Computed values

## orthorhombic perovskite CaCrO3, double counting: following, kelvin: 600
r2SCAN+DMFT at 600 K, paramagnetic results
DMFT bandgap E_g in the PM phase: 0.0 eV
largest long-lived local moment along one axis in paramagnetic DMFT: 1.77 Bohr magnetons
largest DMFT instantaneous on-site magnetic moment (z component): 2.27 Bohr magnetons

## Ti2Ir6B (space group #225)
r2SCAN results
atomic volume: 13.7 Å³/atom